Computed values

* Pca2₁ Hf₀.₅Zr₀.₅O₂ with 3.12% Ca on cation sites, compensated by vacancies on 1.56% of O sites, (001) film, -2% biaxial strain, one Zr₁₆Hf₁₅CaO₆₃ SQS: r²SCAN+rVV10 mean atomic charge of Ca from Bader analysis 1.57 e, mean atomic charge of Hf from Bader analysis 2.72 e, mean atomic charge of Zr from Bader analysis 2.68 e, mean atomic charge of O from Bader analysis -1.35 e